r²SCAN predicts that tetragonal Cd4 S1 Se2 Te1 (space group P4mm) (remark: without LO-TO splitting) has a highest optical phonon frequency at Γ of 243 cm^-1.
SevenNet-l3i5 (machine-learned potential) gives Li2BaSrP2 (space group P-3m1) an E_form of -0.96 eV per atom.